Calculated properties

| Compound | Space group | Theory | ρ [g cm⁻³] | E_compound − E_competing phases [meV/atom] | Cohesive energy per atom [eV/atom] |
|---|---|---|---|---|---|
| half-Heusler TiPtGe | F-43m | DFT (r2SCAN) | 9.97 | -234 | 5.71 |